Calculated properties

Q: What does DFT-r2SCAN give for the monoclinic ScAl$_5$N$_6$ (0 1 0) surface [#12] (film thickness 13.2 Å)?
A: The ionization potential is 4.85 eV.

Task: estimate the r²SCAN+rVV10 result for a sheet of Mo2S3Se [P21/m] (1 layer) (remark: doubtful).
Answer: ionization potential 5.79 eV